the Co-Ru-Al compound CoRuAl₂ (P4/mmm, tetragonal) was studied in PBEsol, where its formation enthalpy equals -0.6 eV per atom. Within revTPSS, 10H-zinc sulfide (input structure in space group P63mc) is found to have a calculated minimum vertical band gap of 2.299 eV. In experiments on ZnS (β, F-43m), the band gap is 3.66 eV. cesium zirconium chloride (CsZrCl₃) (P6₃/mmc, hexagonal) was studied in PET-OMat-S (machine-learned potential), where its volume equals 31 Å^3/atom. lithium platinum antimonide (Li₂PtSb) (F4̄3m, cubic) was studied in r2SCAN, where its electronic DOS in a window of about ±0.2 eV centered on the Fermi energy equals 0.292 states/eV per atom and its avg. Fermi velocity vF equals 8.510 10⁵ m/s.